Computed values

an extra C atom in amorphous TaN (mean over cells, no tunneling) was studied in RPBE + harmonic transition-state theory on rescaled r2SCAN geometries and vibrations (remark: not checked against measurements; a most stable site has a host atom moved to another place, and a lower one may have been missed; leaves out a cell with no converged saddle; for H in metallic glasses such barriers are mostly above the measured ones; a learned potential made the glass; may be off by several orders of magnitude), where its log₁₀(D/m² s⁻¹) at 25 °C equals -66.3, its log₁₀(D/m² s⁻¹) at 100 °C equals -54.2 and its log₁₀(D/m² s⁻¹) at 400 °C equals -32.9. Interstitial Cl (Clᵢ) diffusion in Ir (space group Fm-3m) was studied in PBEsol + harmonic transition-state theory on rescaled r2SCAN geometries and vibrations (remark: not checked against measurements; the small cell strains the interstitial, raising its energy; the small cell strains the saddle, raising its energy; most of the impurity would be trapped at vacancies, so a measured diffusivity would be lower), where its log₁₀ D (D in m²/s) at 100 °C equals -33.1, its log₁₀ D (D in m²/s) at 400 °C equals -21.1, its log₁₀ D (D in m²/s) at 800 °C equals -15.6, its apparent activation energy of the diffusion coefficient at 400 °C equals 1.98 eV and its common logarithm of the diffusion frequency factor D₀ in m²/s at 400 °C equals -6.3. a single O atom inserted into amorphous Ta₅₀N₃₂O₁₈ (mean over cells, no tunneling) was studied in PBEsol + harmonic transition-state theory on rescaled r2SCAN geometries and vibrations (remark: not checked against measurements; the chain of hops may not join up in DFT; exchange with the host's own atoms wasn't searched, and may be easier; for H in metallic glasses such barriers are mostly above the measured ones; a learned potential made the glass; may be off by several orders of magnitude), where its log₁₀(D/m² s⁻¹) at 25 °C equals -48.7, its log₁₀(D/m² s⁻¹) at 100 °C equals -40.2 and its log₁₀(D/m² s⁻¹) at 400 °C equals -25.2. Within PBEsol + harmonic transition-state theory on rescaled r2SCAN geometries and vibrations, interstitial N (Nᵢ) diffusion in TaC (space group Fm-3m) (remark: not checked against measurements; most of the impurity would be trapped at vacancies, so a measured diffusivity would be lower) is found to have a log₁₀ D (D in m²/s) at 100 °C of -19.5, a log₁₀ D (D in m²/s) at 400 °C of -13.8, a log₁₀ D (D in m²/s) at 800 °C of -11.1, an apparent activation energy of the diffusion coefficient at 400 °C of 0.96 eV and a common logarithm of the diffusion frequency factor D₀ in m²/s at 400 °C of -6.6. O migration by the interstitial mechanism in TiAl (space group P4/mmm) (in the slowest direction, nearly isotropic) was studied in RPBE + harmonic transition-state theory on rescaled r2SCAN geometries and vibrations (remark: not checked against measurements; run without spin, though r2SCAN would give the crystal moments; a lower path may have been missed; reaching this path from the most stable site may cost more), where its log₁₀ D (D in m²/s) at 100 °C equals -22.0, its log₁₀ D (D in m²/s) at 400 °C equals -14.8, its log₁₀ D (D in m²/s) at 800 °C equals -11.5, its apparent activation energy of the diffusion coefficient at 400 °C equals 1.18 eV and its common logarithm of the diffusion frequency factor D₀ in m²/s at 400 °C equals -6.0. a single O atom inserted into amorphous Ru₅₀Ta₅₀ (mean over cells, no tunneling) was studied in RPBE + harmonic transition-state theory on rescaled r2SCAN geometries and vibrations (remark: not checked against measurements; for H in metallic glasses such barriers are mostly above the measured ones; a learned potential made the glass; may be off by several orders of magnitude), where its log₁₀(D/m² s⁻¹) at 25 °C equals -32.7, its log₁₀(D/m² s⁻¹) at 100 °C equals -27.5 and its log₁₀(D/m² s⁻¹) at 400 °C equals -18.2. Within r2SCAN+rVV10 + harmonic transition-state theory on rescaled r2SCAN geometries and vibrations, interstitial S (Sᵢ) diffusion in CoAl (space group Pm-3m) (remark: not checked against measurements; run without spin, though r2SCAN would give the crystal moments; the small cell strains the interstitial, raising its energy; the small cell strains the saddle, raising its energy; most of the impurity would be trapped at vacancies, so a measured diffusivity would be lower) is found to have a log₁₀ D (D in m²/s) at 100 °C of -14.8, a log₁₀ D (D in m²/s) at 400 °C of -11.3, a log₁₀ D (D in m²/s) at 800 °C of -9.6, an apparent activation energy of the diffusion coefficient at 400 °C of 0.58 eV and a common logarithm of the diffusion frequency factor D₀ in m²/s at 400 °C of -6.9. Interstitial O (Oᵢ) diffusion in IrSi (space group Pnma) (in the fastest direction, along [010]) was studied in RPBE + harmonic transition-state theory on rescaled r2SCAN geometries and vibrations (remark: not checked against measurements; one hop wasn't confirmed by a DFT saddle, so a barrier may be higher; most of the impurity would be trapped at vacancies, so a measured diffusivity would be lower), where its log₁₀ D (D in m²/s) at 100 °C equals -10.2, its log₁₀ D (D in m²/s) at 400 °C equals -8.8, its log₁₀ D (D in m²/s) at 800 °C equals -8.1, its apparent activation energy of the diffusion coefficient at 400 °C equals 0.24 eV and its common logarithm of the diffusion frequency factor D₀ in m²/s at 400 °C equals -7.0. Within r2SCAN + harmonic transition-state theory, interstitial F (Fᵢ) diffusion in TiAl₃ (space group I4/mmm) (in the slowest direction, along [001]) (remark: not checked against measurements) is found to have a log₁₀ D (D in m²/s) at 100 °C of -15.7, a log₁₀ D (D in m²/s) at 400 °C of -11.5, a log₁₀ D (D in m²/s) at 800 °C of -9.6, an apparent activation energy of the diffusion coefficient at 400 °C of 0.69 eV and a common logarithm of the diffusion frequency factor D₀ in m²/s at 400 °C of -6.4. Within r2SCAN+rVV10 + harmonic transition-state theory on rescaled r2SCAN geometries and vibrations, interstitial B (Bᵢ) diffusion in TiSi (space group Pnma) (in the slowest direction, along [001]) (remark: not checked against measurements; most of the impurity would be trapped at vacancies, so a measured diffusivity would be lower) is found to have a log₁₀ D (D in m²/s) at 100 °C of -33.6, a log₁₀ D (D in m²/s) at 400 °C of -21.2, a log₁₀ D (D in m²/s) at 800 °C of -15.5, an apparent activation energy of the diffusion coefficient at 400 °C of 2.05 eV and a common logarithm of the diffusion frequency factor D₀ in m²/s at 400 °C of -5.9. Interstitial P (Pᵢ) diffusion in Ru (space group P6₃/mmc) (in the fastest direction, along [001]) was studied in RPBE + harmonic transition-state theory on rescaled r2SCAN geometries and vibrations (remark: not checked against measurements; the small cell strains the interstitial, raising its energy; the small cell strains the saddle, raising its energy; most of the impurity would be trapped at vacancies, so a measured diffusivity would be lower), where its log₁₀ D (D in m²/s) at 100 °C equals -18.2, its log₁₀ D (D in m²/s) at 400 °C equals -12.9, its log₁₀ D (D in m²/s) at 800 °C equals -10.5, its apparent activation energy of the diffusion coefficient at 400 °C equals 0.88 eV and its common logarithm of the diffusion frequency factor D₀ in m²/s at 400 °C equals -6.4. Interstitial F (Fᵢ) diffusion in Cu (space group Fm-3m) was studied in RPBE + harmonic transition-state theory on rescaled r2SCAN geometries and vibrations (remark: not checked against measurements; most of the impurity would be trapped at vacancies, so a measured diffusivity would be lower), where its log₁₀ D (D in m²/s) at 100 °C equals -8.8, its log₁₀ D (D in m²/s) at 400 °C equals -7.9, its log₁₀ D (D in m²/s) at 800 °C equals -7.5, its apparent activation energy of the diffusion coefficient at 400 °C equals 0.15 eV and its common logarithm of the diffusion frequency factor D₀ in m²/s at 400 °C equals -6.8.